Computed values

At the a calculation of effective masses (r²SCAN on HSE06's structure, without spin-orbit coupling) level, CdGeSiO5 in No. 15 shows an average effective mass of holes of 4.35 m_0, an electron density-of-states effective mass of 0.34 m_0, a minimum directional electron effective mass of 0.31 m_0, a heaviest principal electron mass of 0.37 m_0, a splitting between the lowest and next conduction bands at the conduction band minimum of 2.58 eV and a m*_DOS,h of 10.75 m_0.
According to r²SCAN, averaged at 300 K, TlAuO2 in No. 63 has an average effective mass of holes of 2.77 m_0.
At the r²SCAN+rVV10, averaged at 300 K level, SiSe2 in No. 33 shows an average effective mass of holes of 1.12 m_0.
At the r²SCAN, averaged at 300 K level, Rb2O2 in Immm shows an average effective mass of holes of 2.99 m_0.
According to r²SCAN+rVV10, averaged at 300 K, SrMg2N2 in No. 194 has an average effective mass of holes of 1.28 m_0.
According to r²SCAN+rVV10, averaged at 300 K, 1T-Lu2CCl2 has an average effective mass of holes of 2.46 m_0.
According to r²SCAN, averaged at 300 K, defect chalcopyrite HgGa2S4 in I-4 has an average effective mass of holes of 1.28 m_0.
At the r²SCAN+rVV10, averaged at 300 K level, AgYTe2 in No. 156 shows an average effective mass of holes of 0.53 m_0.
At the r²SCAN, averaged at 300 K level, BiTaO4 in No. 15 shows an average effective mass of holes of 0.81 m_0.
At the r²SCAN+U+rVV10, averaged at 300 K level, ilmenite-type NaMnCl3 shows an average effective mass of holes of 6.72 m_0.
At the r²SCAN+rVV10, averaged at 300 K level, TlPbSeCl in P4/mmm shows an average effective mass of holes of 0.25 m_0.
At the r²SCAN+rVV10, averaged at 300 K level, MnGeP2 in I-42d shows an average effective mass of holes of 1.23 m_0.
At the a calculation of effective masses (r²SCAN on HSE06's structure, without spin-orbit coupling) level, rhombohedral Ba2BiSbO6 shows an average effective mass of holes of 0.82 m_0, an electron density-of-states effective mass of 0.78 m_0, a minimum directional electron effective mass of 0.37 m_0, a heaviest principal electron mass of 0.39 m_0, a splitting between the lowest and next conduction bands at the conduction band minimum of 2.47 eV and a m*_DOS,h of 3.02 m_0.
At the r²SCAN+rVV10, averaged at 300 K level, CsSb2I5Cl2 in No. 42 shows an average effective mass of holes of 0.27 m_0.
According to r²SCAN+rVV10, averaged at 300 K, Tl2MgSe2 in No. 115 has an average effective mass of holes of 0.48 m_0.
At the r²SCAN, averaged at 300 K level, Ca2InTa3O10 in No. 123 shows an average effective mass of holes of 1.74 m_0.